Computed values

Formula & Case & Functional & Remark & Result \\
\hline
substitutional Ir at a top-layer Al site of the Al-terminated θ-CuAl2(001) surface & Ir relaxes off the site & rev-vdW-DF2 & run without spin, though it may be magnetic & height of Ir above the clean surface's top atoms -0.40 Å; displacement of Ir from the lattice site 0.90 Å; distance from Ir to the nearest Al 2.44 Å; distance from Ir to the nearest Cu 2.83 Å; Bader charge of Ir -3.03 e; largest displacement of a host atom 0.88 Å \\
Ir in place of one Al atom 5.4 Å below the Al-terminated Al3Ti(110) surface & - & rev-vdW-DF2 & - & height of Ir above the clean surface's top atoms -5.37 Å; displacement of Ir from the lattice site 0.03 Å; distance from Ir to the nearest Al 2.66 Å; distance from Ir to the nearest Ti 2.78 Å; Bader charge of Ir -3.05 e; largest displacement of a host atom 0.10 Å \\
Ir in place of one N atom 2.1 Å below the TiN(100) surface & Ir relaxes off the site & rev-vdW-DF2 & - & height of Ir above the clean surface's top atoms -1.34 Å; displacement of Ir from the lattice site 0.81 Å; distance from Ir to the nearest Ti 2.22 Å; Bader charge of Ir -1.27 e; largest displacement of a host atom 1.06 Å \\